Ge–Si bond scission in aqueous Ge(SiH3)(OH)2-SiH3, a molecular model of SiGe, by H2O with the aid of NH3, 3 further explicit waters, etchant at 1 mol/L, associative path by r²SCAN-D4/SMD//B3LYP-D4 (remark: this method missed its lab check) -> Gibbs free energy of the reactant complex relative to the separated reactants at 25 °C 7.7 kJ mol⁻¹, Gibbs free energy at 25 °C of adduct intermediate Int1 referenced to the infinitely separated reactants 40.8 kJ mol⁻¹, ΔG(separated reactants → Int2) at 25 °C, with the bond cleaved and a new substituent on the central atom 96.8 kJ mol⁻¹, Gibbs free energy of TS3 (H transfer) relative to the separated reactants at 25 °C 91.9 kJ mol⁻¹, relative free energy of the product complex (PC) at 25 °C, with the sum of the isolated reactants set to zero -12.7 kJ mol⁻¹
Ru adatom at a close-packed W(110) step by GGA-PBEsol (remark: the same calculation in r2SCAN+rVV10 missed its lab check on barriers) -> diffusion barrier for hops on the terrace above the step 0.956 eV, E_a for hopping along the step foot 0.706 eV, step-descent barrier by hopping, from the upper step edge 1.615 eV, E_ES (hopping), descent saddle relative to terrace saddle 0.997 eV, push-out barrier for step descent, from the upper edge 1.509 eV, Ehrlich-Schwoebel (ES) barrier, exchange mechanism, as descent saddle minus terrace saddle 0.892 eV
individual Mg atom on a free-standing graphene membrane with one C vacancy, its 3 undercoordinated neighbours replaced by N by r²SCAN+rVV10 (remark: not checked against measurements; leaving the opening costs more) -> out-of-plane migration barrier through the layer from the landing site 2.06 eV
ZrN with an amorphous structure, melt-quenched, atoms at rest by r²SCAN + Kubo-Greenwood on PBEsol geometries (remark: this method missed its lab check on glasses; the true value may be far higher, owing to localization; a learned potential made the glass) -> residual (temperature-independent) part of the resistivity 341 uOhm cm
Cl_O in amorphous Ga-Zn oxide (Ga:Zn = 1:5) by HSE06 (relaxed in HSE06) (remark: a learned potential made the glass; not checked against measurements) -> intersite standard deviation of the energy change on filling the oxygen vacancy (per ½Cl2 consumed, vacant site charge 0, filled site charge +1, ε_F at the CBM) 0.57 eV, intersite standard deviation of the energy change on filling the oxygen vacancy (per ½Cl2 consumed, vacant site charge +2, filled site charge +1, ε_F at the CBM) 0.60 eV
hydrogen-passivated silicon (001) 2×1 surface at +3.0% strain parallel to the surface, reaction SiH4(g) + H* → SiH3* + H2(g) (exchange with a surface group; the molecule's Si atom gives one of its own H atoms to the leaving group, and takes the surface's) at a surface Si atom, 2.51 nm² cell by ωB97M-V//r²SCAN+rVV10 with a CCSD(T) cluster correction (remark: not checked against measurements) -> reactant adsorption energy (negative if bound) -0.28 eV, energy of the separated products relative to the separated reactants -0.14 eV, energy change from separated reactants to products still adsorbed on the surface -0.15 eV, ΔE_des of the gaseous product 0.02 eV
monoclinic hafnia [P2_1/c], Mo interstitial, net spin 1 μB at charge +5 and 2 μB at charge +4 by DD-r²SCAN (remark: the spin is unsure; an unsure charge correction; such values missed their lab check) -> E(q = +5, R_eq of q = +4) − E(q = +5, R_eq of q = +5) 0.97 eV, HR factor, q = +5, starting at the q = +4 geometry 21, effective phonon frequency ħΩ for charge state +5 in the +5/+4 configuration coordinate diagram 40 meV, E(q = +4, R_eq of q = +5) − E(q = +4, R_eq of q = +4) 1.00 eV, HR factor, q = +4, starting at the q = +5 geometry 22, effective phonon frequency ħΩ for charge state +4 in the +5/+4 configuration coordinate diagram 39 meV
hcp Ru bicrystal interface, asymmetric 43° grain boundary, plane pair (-6 4 2 11)/(3 -2 -1 -1) by LAK + Landauer transport (remark: the same calculation in r2SCAN missed its lab check) -> RA product 0.823 fΩ m², R̄ (incident from (-6 4 2 11) grain) 60.2 %, R̄ (incident from (3 -2 -1 -1) grain) 54.2 %, areal Landauer conductance 0.6951 ×10¹⁵ S/m²
rutile TiO2/GeO2 (110) superlattice, 2 and 1 cation planes in turn, stress-free, space group Cmmm, the ideal rutile cell's axes a ≤ b, single domain at 0 K and fixed strain by LDA (remark: the same calculation in r2SCAN+rVV10 missed its lab check; undoped rutile TiO2 comes out much too soft) -> lowest principal static dielectric constant 37.1, intermediate principal static dielectric constant 69.5, largest principal static dielectric constant 168
Ir(C2H4)2Cp adsorbed on Ir(211) by optB88-vdW//rev-vdW-DF2 (remark: the same calculation in rev-vdW-DF2 missed its lab check; some starts fell apart, so it may be short-lived) -> formation energy (against Ir(C2H4)2Cp(g)) -3.51 eV, E_f [reference phases: Ir(s), CH4(g), H2(g)] 7.24 eV
gas-phase reaction Ga(OEt)3 + H2O → Ga(OH)(OEt)2 + EtOH by transition-state theory on CCSD(T)//PBE0-D3(BJ) (remark: not checked against measurements; the saddle lies below the separated products; the reactants first form a complex; the barrier from the reactants' complex may be much higher) -> log10(k_obs/s⁻¹) under pseudo-first-order conditions, 100 Pa co-reactant, 200 °C 5.8, log10(k_obs/s⁻¹) under pseudo-first-order conditions, 100 Pa co-reactant, 300 °C 5.2, log10(k_obs/s⁻¹) under pseudo-first-order conditions, 100 Pa co-reactant, 400 °C 4.8
interstitial Cu in a-SiOₓ with stoichiometry parameter x = 1.75, charge -1, Fermi level at mid-gap, mean over cells' lowest sites by DD-PBE0 on r²SCAN geometries (remark: not checked against measurements; the glass is a bond-switching model) -> insertion energy relative to an isolated Cu atom 1.29 eV
the gas-phase dissociative electron attachment e⁻ + Si(SiCl3)Cl → Si(SiCl3)⁻ + Cl by B2GP-PLYP-D3(BJ)//ωB97X-D3(BJ) (remark: not checked against measurements) -> thermodynamic energy threshold E_thr at 0 K 1.77 eV
amorphous oxide with a metal composition of In:Ga:Zn = 2:1:3, Zn atom (bonded to 5 O; 3.28 Å from the defect) at an O vacancy holding one H (charge +1; as H on metal; the missing O was bonded to 1 In, 1 Ga and 2 Zn; nearest metals Ga at 1.8 Å, Zn at 2.0 Å, Zn at 2.4 Å, In at 2.6 Å and Zn at 3.5 Å) by r²SCAN (remark: such values missed their lab check; a learned potential made the glass) -> zinc-67 quadrupolar coupling C_Q 30.0 MHz, quadrupolar asymmetry 0.72
aqueous cleavage of the Si-O bond of SiH-O at a corner of the cage Si4O6, whose other corners bear H (a cluster model of hydrogen silsesquioxane) by water (helped by H3PO4), 3 further explicit waters, etchant at 1 mol/L, associative path by LC-ωPBE-D3(BJ)/SMD//B3LYP-D4 (remark: this method missed its lab check) -> ΔG(separated reactants → adduct IM3) at 25 °C 35.2 kJ mol⁻¹, Gibbs energy of the fourth transition state relative to the separated reactants (Si-O breaks and 3 H transfers, 25 °C) 43.7 kJ/mol, relative free energy of the product complex (PC) at 25 °C, with the sum of the isolated reactants set to zero -53.6 kJ mol⁻¹
a free-standing (100) film of 6 cation layers cut from non-polar orthorhombic (Pbcn) ZrO2, indexed on a 5.0 × 5.6 × 5.2 Å cell, with 2 H2O taken up on each face per 29 Å² cell by HSE06 on r²SCAN+rVV10 geometries (remark: not checked against measurements; the Pbcn crystal isn't quite a minimum; sensitive to the arrangement of H; the k-mesh can miss a band edge) -> average ionization potential of the two surfaces 6.85 eV, E_ea averaged over the two sides 0.82 eV, calculated E_gap (counting any surface states) 6.03 eV